* alpha-gallium(III) oxide (R3̄c, No. 167), interstitial Zn (Znᵢ), +2 charge state, 1 × 10²⁰ defects per cm³, at 300 K within the relaxation time approximation, excluding scattering by free carriers: PBEsol (partly with r²SCAN force constants) + T-matrix and Boltzmann transport (remark: the same calculation in r2SCAN missed its lab check on dopants that give free carriers; the defect's scattering is probably a little low) frequency below which phonons contribute 50% of κ_L 2.2 THz, phonon mean free path ℓ at which the normalised accumulated κ is 50% 58 nm